Simulation summary

- [NbO(C4H4O6)(OH)2]- (solvent: water), distorted octahedral, singlet, ligand bound by 1 alcohol OH and 2 carboxyl O, protonated at alcohol O and coordinated alcohol O; ligand, in any protonation state: L-tartrate: B3LYP-D4/C-PCM with no outer waters shortest Nb–O(carboxyl) bond length 2.129 Å, longest Nb–O coordination bond length to a carboxyl donor atom 2.141 Å, bond length from Nb to the ligand's alcohol OH 2.433 Å, Nb–oxo bond length 1.733 Å, Nb–O distance to the hydroxido ligand 1.945 Å